Computed values

compound & space group & case & functional & remark & ΔE$_{f}$ [eV] \\
\hline
ordered Hf$_{0.6}$Zr$_{0.4}$S$_{0.6}$Se$_{1.4}$ & P3m1 & point defect Se$_{S}^{0}$ (site 3 of 3), 45-atom cell, from the pure elements & r2SCAN & doubtful: it includes the strain energy of another functional's geometry & 0.43 \\
MgMo4Al & C2/m & neutral Al-on-Mg antisite, 36-atom cell, from the pure elements & PBE & doubtful: it includes the strain energy of another functional's geometry & -1.75 \\
ThCr2Si2-type KNi2Se2 & I4/mmm & neutral Ni vacancy, 25-atom cell, from the pure elements & PBE & - & 0.22 \\
ordered PbS$_{0.5}$Se$_{0.5}$ & R$\bar{3}$m & point defect S$_{Se}^{0}$, under +1.5% of biaxial strain in the (0001) plane ({111} on the underlying cubic axes), 28-atom cell, from the pure elements & PBEsol & doubtful & 0.00 \\
lithium rhodium silicide LiRh$_{2}$Si$_{2}$ & P4/mbm & point defect V$_{Si}^{0}$, 30-atom cell, from the pure elements & r2SCAN & - & 1.06 \\
sodium silver sulfide Na$_{3}$AgS$_{2}$ & Ibam & point defect Ag$_{Na}^{0}$ (site 1 of 2), 24-atom cell, from the pure elements & r2SCAN & - & 1.97 \\
lead titanium tin oxide Pb$_{2}$TiSnO$_{6}$ & Amm2 & point defect V$_{O}^{0}$ (site 2 of 5), 30-atom cell, from the pure elements & PBEsol & - & 3.14 \\
MoAs2 & I4/mmm & neutral As vacancy, 27-atom cell, As-rich & PBE+D3(BJ) & - & -1.42 \\
intermetallic Fe$_{2}$CoAl & P4/mmm & point defect N$_{i}^{0}$, 32-atom cell, from the pure elements & PBE & - & -0.52 \\
indium gallium aluminum phosphide InGaAlP$_{3}$ & Imm2 & point defect V$_{In}^{0}$, 30-atom cell, from the pure elements & r2SCAN & doubtful: it includes the strain energy of another functional's geometry & 4.35 \\
NbS$_{2}$Se$_{2}$W & P$\bar{6}$m2 & point defect V$_{Se}^{0}$, 24-atom cell, from the pure elements & PBE+D3(BJ) & - & 2.42 \\
BaHg & Pm-3m & neutral Hg interstitial, 32-atom cell, Ba-rich & SCAN & doubtful: it includes the strain energy of another functional's geometry & 2.60 \\
ordered YSc$_{0.5}$Al$_{0.5}$N$_{2}$ & P2/m & point defect Al$_{Y}^{0}$ (site 1 of 2), 32-atom cell, from the pure elements & LAK & doubtful: it includes the strain energy of another functional's geometry & 1.64 \\
ordered Ge$_{0.5}$Si$_{0.5}$C & R3m & point defect Cu$_{i}^{0}$, 28-atom cell, from the pure elements & LDA & doubtful: it includes the strain energy of another functional's geometry & 3.84 \\
rubidium tungsten oxide RbW$_{2}$O$_{6}$ & Fm$\bar{3}$m & point defect V$_{W}^{0}$, 36-atom cell, from the pure elements & PBEsol & - & 12.69 \\
GeO$_{8}$Ti$_{3}$ & C2/m & point defect V$_{O}^{0}$ (site 1 of 3), 48-atom cell, from the pure elements & LDA & doubtful: it includes the strain energy of another functional's geometry & 4.28 \\
Al$_{2}$As$_{2}$GaP & P3m1 & point defect As$_{Al}^{0}$ (next to 3 As and 1 P), 24-atom cell, from the pure elements & MACE-MPA-0 (machine-learned potential) & - & 1.97 \\
ordered Ga$_{0.5}$Al$_{0.5}$As & R3m & point defect Ga$_{i}^{0}$, 32-atom cell, from the pure elements & PBE & doubtful & 2.83 \\
CMo$_{2}$NTi$_{2}$ & I$\bar{4}$m2 & point defect V$_{Mo}^{0}$, 30-atom cell, from the pure elements & PBE & doubtful: it includes the strain energy of another functional's geometry & 2.13 \\
alpha-quartz SiO2 & P3121 & neutral O vacancy, 27-atom cell, O-rich & PBEsol & - & 5.42 \\
ordered In$_{0.5}$Al$_{0.5}$N & P3m1 & point defect V$_{Al}^{0}$, 36-atom cell, from the pure elements & MACE-MPA-0 (machine-learned potential) & - & 7.96 \\
ordered Hf$_{0.125}$Ti$_{0.875}$Si & Pm & point defect V$_{Si}^{0}$ (site 3 of 8), 32-atom cell, from the pure elements & PBE & - & 2.49 \\
niobium tin sulfide NbSnS$_{4}$ & P3m1 & point defect V$_{Nb}^{0}$, 24-atom cell, from the pure elements & PBE+D3(BJ) & - & 4.71 \\
ILaS$_{4}$Sc$_{2}$ & P4/mmm & point defect V$_{Sc}^{0}$, 32-atom cell, from the pure elements & PBEsol & - & 7.43 \\